Calculated properties

Calculations on Cl in fcc Rh (at the Σ5 (001) twist GB) (substituting for Rh, 1.38 solute atoms per nm²) with DFT (r2SCAN) yield a shortest Cl-Rh distance of 2.25 Å, a Bader charge of the Cl solute of -0.40 e and an expansion normal to the boundary, relative to the clean one of 0.03 Å.